DFT results

[r2SCAN ΔSCF on r2SCAN+rVV10 geometries] hydroxylated α-Al2O3(0001) surface with 15.3 bridging OH groups per nm², Al atom (in C3H9Al, which has no bond to the surface; bonded to 3 C) of the adsorbed product of the step O-SiMe3* + Al2Me6 → O-Al2Me5* + SiMe4 (earlier: SiMe3(NMe2) binds at O-H and loses NMe2 as HNMe2), areal coverage of 0.73 per square nanometer (remark: not checked against measurements; the product may have lower forms): core-level Al 2p3/2 binding-energy shift (relative to Al bonded to 4 C in gaseous Al2Me6) = -1.72 eV, initial-state part of the Al 2p3/2 shift (relative to Al bonded to 4 C in gaseous Al2Me6) = -1.07 eV, final-state (screening) part of the Al 2p3/2 shift (relative to Al bonded to 4 C in gaseous Al2Me6) = -0.65 eV